Computed values

PBE0-D3(BJ) predicts that the gas-phase reaction SnMe4 → SnMe3 + Me has a Sn-C distance to the leaving ligand in the reactant of 2.149 Å, a total Wiberg-Mayer bond order to the leaving ligand of 0.88, a relaxed force constant of the bond that breaks of 212 N/m, a Bader charge on the leaving ligand in the reactant of -0.40 e and an electronic dissociation energy to unrelaxed fragments of 333 kJ/mol.
r2SCAN on r2SCAN+rVV10 geometries predicts that a surface Si atom (bonded to H and 3 Ge; level with the surface's top heavy atom) of Si0.5Ge0.5(100)-2×1 with 1 ML of H (one on every dimer atom) (remark: one random arrangement of the alloy) has a Bader charge of Si (ground state) of 0.93 e and a Bader charge of Si (with the core hole, counting its charge) of -0.06 e.
HSE06 predicts that the vacancy–F complex (V_Si–F_C) in 4H-SiC [P63mc, No. 186] (4H polytype, charge +2, spin 3/2, on the hexagonal site of Si and the quasi-cubic site of C, about Cs symmetry) (remark: a state with opposed spins is lower; not HSE06's ground state) has a net spin on all the C atoms of 2.81 electrons, a net spin on all the F atoms of 0.02 electrons and a net spin on all the Si atoms of 0.17 electrons.
PBE0-D3(BJ) gives gaseous NiCl2(NHMe2) a Ni-Cl distance (centre to ligand) of 2.126 Å, a Ni-N distance (centre to ligand) of 2.024 Å, an intrinsic atomic orbital charge on the central Ni of 1.14 e and a Bader charge on the central Ni of 1.08 e.
r2SCAN+rVV10 gives one Rh atom on free-standing graphene with a divacancy whose 4 rim atoms each carry one H (remark: this method missed its lab check) a binding energy (at its deepest site, against the free atom, positive if bound) of 2.91 eV, an energy relative to the free atom (at the transition state for passing through) of -1.96 eV, an energy relative to bulk Rh (at its deepest site) of 2.88 eV, an energy relative to bulk Rh (at the transition state for passing through) of 3.83 eV, an energy relative to an adatom on the pristine sheet (at its deepest site) of -1.51 eV and an energy relative to an adatom on the pristine sheet (at the transition state for passing through) of -0.56 eV.
transition-state theory on optB88-vdW//r2SCAN+rVV10 predicts that the reaction [C2H3O2]* + Hf(MeCp)2Me(OMe) → Me* + [C2H3O2]Hf(MeCp)2(OMe)* (Hf(MeCp)2Me(OMe) = methoxo(methyl)bis(methylcyclopentadienyl)hafnium) at a full inhibitor layer of acetic acid (bound by AcOH + OH* → C2H3O2* + H2O; 6.7 per nm²), less one molecule per cell, on amorphous HfO2 with 6.7 OH per nm² (1.19 nm² cell, gas at 10 Pa) (remark: not checked against measurements; one patch of a glass that a learned potential made; with estimated vibrations) has a log10 of the rate constant of the reaction from the adsorbed state in s⁻¹ (250 °C) of -6.2.
rev-vdW-DF2 gives the reaction Ru(tmm)(CO)3(g) + 2 O3(g) → Ru(s) + 2 CO2(g) + 5 CO(g) + 3 H2(g) (tmm: trimethylenemethane) (remark: this method missed its lab check, putting depositions too far uphill) an electronic reaction energy of -9.72 eV, a reaction free energy with each gas at 1 bar (200 °C) of -15.05 eV, a reaction free energy with each gas at 1 bar (300 °C) of -16.02 eV and a reaction free energy with each gas at 1 bar (400 °C) of -16.97 eV.
ωB97M-V/SMD//B3LYP-D4 with no outer waters predicts that the aqueous conversion of [MoOCl(OH)2(H2O)2] (distorted octahedral, doublet) to [MoOCl(OH)2(H2O)] (square pyramidal, doublet) (balanced by liquid water) (remark: not checked against measurements) has a standard Gibbs energy change at 25 °C of 4.4 kJ/mol.
r2SCAN+rVV10 gives an unsupported (110) nanosheet of 10 cation layers taken from cubic rock-salt MgO (Fm-3m) (2×2 cell, with 2 × (O replaced by NH) on each face per 50 Å² cell) (remark: not checked against measurements; sensitive to the arrangement of H) a change from the bulk in the spacing between cation layers 1 and 2 (counted from the face with the higher vacuum level) of -12.0 %, a change from the bulk in the spacing between cation layers 2 and 3 (counted from the face with the higher vacuum level) of 5.7 %, a change from the bulk in the spacing between cation layers 3 and 4 (counted from the face with the higher vacuum level) of -2.2 %, a change from the bulk in the spacing between cation layers 4 and 5 (counted from the face with the higher vacuum level) of 1.0 %, a change from the bulk in the spacing between cation layers 5 and 6 (counted from the face with the higher vacuum level) of -0.8 % and a change from the bulk in the spacing between cation layers 6 and 7 (counted from the face with the higher vacuum level) of 1.1 %.
r2SCAN+rVV10 predicts that Sc in place of Hf at the 180° domain wall on (010) in polar orthorhombic (Pca21) Hf0.5Zr0.5O2 (with the tetragonal pattern kept and the polar layers in register, cations ordered in planes that alternate along c, charge -1, defect at (0, 0, 0) of the non-polar parent's cell, one defect per 53 Å² of wall, wall moving with oxygen staying in its cation tetrahedron) (remark: not checked against measurements; uncorrected for its images' field, which can attract the wall) has a barrier for the wall to step through the defect (easier direction) of 0.074 eV, a barrier for the wall to step through the defect (harder direction) of 0.196 eV, a highest overall climb for the wall to pass the defect (easier direction) of 0.320 eV and a highest overall climb for the wall to pass the defect (harder direction) of 0.320 eV.
r²SCAN gives an In atom (bonded to 6 O; 3.06 Å from the defect) at interstitial H (charge -1; as H on metal; nearest metals In at 1.8 Å, In at 2.1 Å, In at 3.1 Å, In at 3.5 Å and In at 3.7 Å) in a-In-Ga-O (cation ratio In:Ga = 3:1) (remark: not checked against measurements; a learned potential made the glass; usually not the lowest form at this charge; without the cell's charged background, about 0.2 eV higher per unit of positive charge; with the core hole its sign may differ) an initial-state In 1s binding-energy shift (relative to its element's mean in the defect-free film) of -0.39 eV and an initial-state In 1s binding-energy shift (relative to the same atom without the defect) of 0.20 eV.
r²SCAN predicts that the antipolar Pbca polymorph of Hf0.5Zr0.5O2 co-substituted with yttrium (6.25% of metal sites) and titanium (3.12% of metal sites) and compensated by oxygen vacancies (1.56% of oxygen sites) (stress-free, one quasi-random Zr15Hf14Y2TiO63 cell) (remark: not checked against measurements) has an energy relative to the polar Pca21 phase of -7.9 meV per formula unit.
HSE06 on r2SCAN geometries predicts that an O atom (bonded to 1 In and 2 Ga at 1.81 to 2.08 Å) in amorphous InGaZnO4 with a low mass density of 4.75 g cm⁻³ (defect-free, quenched sample 4) (remark: such values missed their lab check; a learned potential made the glass) has a quadrupole coupling C_Q of ¹⁷O of 4.22 MHz.
r2SCAN ΔSCF on r2SCAN+rVV10 geometries predicts that a C atom (bonded to 3 H and C) of intact adsorbed EtOH on pristine TiN (100) facet (coverage 0.86 per nm²) (remark: not checked against measurements; the hole is probably overscreened in this small cell) has a core-level C 1s binding-energy shift (relative to C bonded to 3 H and C in gaseous EtOH, after adding the adsorbate-free surface's work function) of -1.54 eV and a final-state (screening) part of the C 1s shift (relative to C bonded to 3 H and C in gaseous EtOH, after adding the adsorbate-free surface's work function) of -2.12 eV.
scalar-relativistic ωB97M-V gives a pair of neutral In and Cs atoms in vacuum (lowest electronic state found, relative to the separate atoms) (remark: not checked against measurements) an interaction energy (1.4 Å apart) of 64.09 eV, an interaction energy (1.5 Å apart) of 45.25 eV, an interaction energy (1.6 Å apart) of 32.21 eV, an interaction energy (1.8 Å apart) of 16.50 eV, an interaction energy (2 Å apart) of 8.474 eV and an interaction energy (2.2 Å apart) of 4.257 eV.
rev-vdW-DF2 on r2SCAN+rVV10 geometries gives the reaction Si-F + HBr → Si-Br + HF of one molecule with one Si-F bond in amorphous fluorinated silicon oxide (SiOF) with 7 at.% fluorine (simulation cell Si36F8O68) (at one 1.57 Å bond picked as typical, with the attacked Si bonded to 1 F and 3 O, and the leaving F to 1 Si) (remark: not checked against measurements; the glass is a bond-switching model) an energy of the molecule beside the bond before it reacts (relative to the free gas and the empty glass) of -0.36 eV.